DFT results

With r²SCAN+D3(BJ)-ATM, we obtain for thortveitite-type Ge2O7Sc2 (110) (5.1 Å thick film) an ionization potential of 7.45 eV.

With rev-vdW-DF2, we obtain for a freestanding sheet of ordered In0.5Ga0.5Se [#156] (3-layer-thick film) (remark: doubtful) a CBM depth below vacuum of 4.82 eV.